{"formula": "RuCoFe2(111) slab", "sg": "Fm-3m", "xc": "r2SCAN meta-GGA", "surface energy γ [J/m^2]": 2.8}
{"formula": "LiSi2BN4", "sg": "Pmn21", "xc": "r2SCAN meta-GGA", "magnetic moment [μB per atom]": 0.0}
{"formula": "MnCo2MgO6", "sg": "R3", "case": "temperature: 300, mass of: Co, mass: 27.0", "xc": "Boltzmann equation in r2SCAN+U, with Co's mass set to 27", "mean phonon Γ/ω at 300 K (r2SCAN+U BTE, atomic mass of one species altered) [%]": 0.46, "κ_C/(κ_P + κ_C) at T = 300 K (phonon BTE, r2SCAN+U, mass substitution on one element) [%]": 0.58, "proportion of heat-carrying phonon scattering caused by 4-phonon interactions at 300 K (Peierls-Boltzmann equation, r2SCAN with a Hubbard U correction, one element assigned a different mass) [%]": 2.0, "phonon mean free path at 50% cumulative lattice thermal conductivity at 300 K (BTE, r2SCAN+U, one element's mass changed) [nm]": 73.6}
{"formula": "Sn3O4", "sg": "P21/c", "xc": "HSEsol", "V/N [Å3/atom]": 16}
{"formula": "Zn4SbAsI2", "sg": "I-42m", "case": "temperature: 900, bands: hse06, doping: 19", "xc": "r2SCAN's bands fitted to HSE06's (with spin-orbit coupling)", "signed HSE06+SOC energy gap of the underlying bands (negative = overlap) [eV]": 1.98}
{"formula": "AlBa11Sb3As6", "sg": "Iba2", "xc": "r2SCAN meta-GGA", "compression modulus [GPa]": 26}
{"formula": "RuOBr2", "sg": "Immm", "xc": "vdW-DF-cx", "computed band gap [eV]": 0.0}
{"formula": "HfBiSrO4", "sg": "I4mm", "xc": "r2SCAN meta-GGA", "magnetic moment [μB per atom]": 0.0}
{"formula": "ordered HgAs0.5P1.5", "sg": "Pc", "xc": "r2SCAN+rVV10", "ΔH_f [eV atom⁻¹]": 0.0}
{"formula": "MgSb4O11", "sg": "C2", "xc": "r2SCAN meta-GGA", "shear elastic modulus [GPa]": 96, "tensile modulus [GPa]": 239}
{"formula": "Ca6CBi2(10-11) slab", "sg": "P-3m1", "xc": "r2SCAN meta-GGA", "workfunction [eV]": 3.0}
{"formula": "Au5Si3", "sg": "Imm2", "xc": "a learned potential", "MLIP-relaxed energy of the most stable alternative polymorph from a structure search relative to the MLIP-relaxed crystal [meV/atom]": -125}